DFT results

| Formula | Case | Theory | Remark | Result |
|---|---|---|---|---|
| amorphous SiO₂ with 4.1 OH per 100 Å² of surface | WF6 adsorbed, 1.45 nm² cell | transition-state theory on ωB97M-V//r²SCAN+rVV10 | not checked against measurements; one patch of a glass that a learned potential made; the slab has a lower form | Arrhenius activation energy of molecular desorption (250 °C) 0.44 eV; log10 of the rate constant of molecular desorption in s⁻¹ (150 °C) 10.4; log10 of the rate constant of molecular desorption in s⁻¹ (250 °C) 11.5; log10 of the rate constant of molecular desorption in s⁻¹ (350 °C) 12.1; log10 of the rate constant of molecular desorption in s⁻¹ (450 °C) 12.6 |
| amorphous Si3N4 with 4.3 NH2 and 4.3 NH per nm², carrying the product of N-H* + Ru(EtCp)2 → N-Ru(EtCp)* + EtCpH | H2 adsorbed, 1.16 nm² cell | transition-state theory on ωB97M-V//r²SCAN+rVV10 | not checked against measurements; one patch of a glass that a learned potential made; the precursor's own reaction is doubtful; the slab has a lower form | Arrhenius activation energy of molecular desorption (250 °C) 0.05 eV; log10 of the rate constant of molecular desorption in s⁻¹ (150 °C) 12.3; log10 of the rate constant of molecular desorption in s⁻¹ (250 °C) 12.4; log10 of the rate constant of molecular desorption in s⁻¹ (350 °C) 12.5; log10 of the rate constant of molecular desorption in s⁻¹ (450 °C) 12.5 |
| bare Cu(111) surface | HCOOH adsorbed, 0.88 nm² cell | transition-state theory on rev-vdW-DF2//r²SCAN+rVV10 | this method missed its lab check on desorption | Arrhenius activation energy of molecular desorption (250 °C) 0.32 eV; log10 of the rate constant of molecular desorption in s⁻¹ (150 °C) 12.1; log10 of the rate constant of molecular desorption in s⁻¹ (250 °C) 12.8 |
| pristine TiN(100) | 1-hexyne adsorbed, 1.16 nm² cell | transition-state theory on rev-vdW-DF2//r²SCAN+rVV10 | not checked against measurements | Arrhenius activation energy of molecular desorption (250 °C) 0.76 eV; log10 of the rate constant of molecular desorption in s⁻¹ (150 °C) 9.9; log10 of the rate constant of molecular desorption in s⁻¹ (250 °C) 11.7; log10 of the rate constant of molecular desorption in s⁻¹ (350 °C) 12.8 |
| amorphous TiO₂ with 4.1 OH per 100 Å² of surface | RuO4 adsorbed, 1.46 nm² cell | transition-state theory on optB88-vdW//r²SCAN+rVV10 | not checked against measurements; one patch of a glass that a learned potential made | Arrhenius activation energy of molecular desorption (250 °C) 0.49 eV; log10 of the rate constant of molecular desorption in s⁻¹ (150 °C) 10.3; log10 of the rate constant of molecular desorption in s⁻¹ (250 °C) 11.5; log10 of the rate constant of molecular desorption in s⁻¹ (350 °C) 12.2; log10 of the rate constant of molecular desorption in s⁻¹ (450 °C) 12.7 |
| bare W(110) surface | HfCl4 adsorbed on a full inhibitor layer of thiophene (bound by thiophene → C4H4S*; 2.7 per nm²), less one molecule per cell,, 1.48 nm² cell | transition-state theory on r²SCAN+rVV10 | not checked against measurements; with estimated vibrations | Arrhenius activation energy of molecular desorption (250 °C) 2.59 eV; log10 of the prefactor of molecular desorption in s⁻¹ (250 °C) 18.3; log10 of the rate constant of molecular desorption in s⁻¹ (150 °C) -12.6; log10 of the rate constant of molecular desorption in s⁻¹ (250 °C) -6.7; log10 of the rate constant of molecular desorption in s⁻¹ (350 °C) -2.7 |
| amorphous HfO₂ with 6.7 OH per 100 Å² of surface | HfCl4 adsorbed on a full inhibitor layer of pyrrole (bound by pyrrole + OH* → C4H4N* + H2O; 3.3 per nm²), less one molecule per cell,, 1.19 nm² cell | transition-state theory on rev-vdW-DF2//r²SCAN+rVV10 | not checked against measurements; one patch of a glass that a learned potential made; with estimated vibrations | Arrhenius activation energy of molecular desorption (250 °C) 1.83 eV; log10 of the rate constant of molecular desorption in s⁻¹ (150 °C) -4.4; log10 of the rate constant of molecular desorption in s⁻¹ (250 °C) -0.2; log10 of the rate constant of molecular desorption in s⁻¹ (350 °C) 2.6 |
| amorphous Al2O3 with 7.2 OH per nm² | MoOF4 adsorbed on a full inhibitor layer of (dimethylamino)trimethylsilane (bound by SiMe3(NMe2) + H* → SiC3H9* + C2H7N; 2.7 per nm²), 1.11 nm² cell | transition-state theory on r²SCAN+rVV10 | not checked against measurements; one patch of a glass that a learned potential made; the slab has a lower form; with estimated vibrations | Arrhenius activation energy of molecular desorption (400 °C) 0.75 eV; log10 of the prefactor of molecular desorption in s⁻¹ (400 °C) 17.0; log10 of the rate constant of molecular desorption in s⁻¹ (250 °C) 9.8; log10 of the rate constant of molecular desorption in s⁻¹ (400 °C) 11.4; log10 of the rate constant of molecular desorption in s⁻¹ (550 °C) 12.4 |
| bare Ru(0001) | (2,4-dimethylpentadienyl)(ethylcyclopentadienyl)ruthenium adsorbed on a full inhibitor layer of aniline (bound by aniline → C6H6N* + ½ H2; 1.9 per nm²), 1.57 nm² cell | transition-state theory on optB88-vdW//r²SCAN+rVV10 | not checked against measurements; with estimated vibrations | Arrhenius activation energy of molecular desorption (250 °C) 1.03 eV; log10 of the rate constant of molecular desorption in s⁻¹ (150 °C) 6.6; log10 of the rate constant of molecular desorption in s⁻¹ (250 °C) 9.0; log10 of the rate constant of molecular desorption in s⁻¹ (350 °C) 10.6 |
| bare Pt(111) surface | butylphosphonic acid adsorbed, 1.07 nm² cell | transition-state theory on rev-vdW-DF2//r²SCAN+rVV10 | this method missed its lab check on desorption; its electronic state is in doubt | Arrhenius activation energy of molecular desorption (250 °C) 1.25 eV; log10 of the rate constant of molecular desorption in s⁻¹ (150 °C) 4.2; log10 of the rate constant of molecular desorption in s⁻¹ (250 °C) 7.1; log10 of the rate constant of molecular desorption in s⁻¹ (350 °C) 9.0; log10 of the rate constant of molecular desorption in s⁻¹ (450 °C) 10.4 |
| bare Si(100), with buckled dimers (p(2×2)) | Ge2H6 adsorbed, 1.18 nm² cell | transition-state theory on rev-vdW-DF2//r²SCAN+rVV10 | this method missed its lab check on desorption | Arrhenius activation energy of molecular desorption (250 °C) 0.59 eV; log10 of the rate constant of molecular desorption in s⁻¹ (150 °C) 9.1; log10 of the rate constant of molecular desorption in s⁻¹ (250 °C) 10.4; log10 of the rate constant of molecular desorption in s⁻¹ (350 °C) 11.3; log10 of the rate constant of molecular desorption in s⁻¹ (450 °C) 11.9 |
| AlN(0001), with NH2 on three in four of the top Al atoms and NH3 on the rest | dichlorobis(cyclopentadienyl)hafnium adsorbed, 1.00 nm² cell | transition-state theory on rev-vdW-DF2//r²SCAN+rVV10 | not checked against measurements; the polar slab has an unscreened field | Arrhenius activation energy of molecular desorption (250 °C) 0.53 eV; log10 of the rate constant of molecular desorption in s⁻¹ (150 °C) 11.2; log10 of the rate constant of molecular desorption in s⁻¹ (250 °C) 12.4 |
| adsorbate-free (010) face of NiSi (Miller indices referred to the Pnma cell with b shortest) | butanethiol adsorbed, 1.13 nm² cell | transition-state theory on optB88-vdW//r²SCAN+rVV10 | not checked against measurements; the slab has a lower form | Arrhenius activation energy of molecular desorption (250 °C) 1.12 eV; log10 of the rate constant of molecular desorption in s⁻¹ (150 °C) 4.2; log10 of the rate constant of molecular desorption in s⁻¹ (250 °C) 6.8; log10 of the rate constant of molecular desorption in s⁻¹ (350 °C) 8.5; log10 of the rate constant of molecular desorption in s⁻¹ (450 °C) 9.7 |
| bare Mo(110) surface | MoCl5 adsorbed on a full inhibitor layer of C6H6 (bound by C6H6 → C6H5* + ½ H2; 2.6 per nm²), less one molecule per cell,, 1.54 nm² cell | transition-state theory on r²SCAN+rVV10 | not checked against measurements; with estimated vibrations | Arrhenius activation energy of molecular desorption (400 °C) 6.44 eV; log10 of the prefactor of molecular desorption in s⁻¹ (400 °C) 18.1; log10 of the rate constant of molecular desorption in s⁻¹ (250 °C) -44.0; log10 of the rate constant of molecular desorption in s⁻¹ (400 °C) -30.2; log10 of the rate constant of molecular desorption in s⁻¹ (550 °C) -21.4 |
| hydroxylated monoclinic ZrO2(-111), with 4.5 bridging OH per nm² | MoO2Cl2 adsorbed, 1.33 nm² cell | transition-state theory on optB88-vdW//r²SCAN+rVV10 | not checked against measurements; includes a rearrangement of the surface | Arrhenius activation energy of molecular desorption (250 °C) 2.29 eV; log10 of the rate constant of molecular desorption in s⁻¹ (150 °C) -9.2; log10 of the rate constant of molecular desorption in s⁻¹ (250 °C) -4.0; log10 of the rate constant of molecular desorption in s⁻¹ (350 °C) -0.5; log10 of the rate constant of molecular desorption in s⁻¹ (450 °C) 2.0 |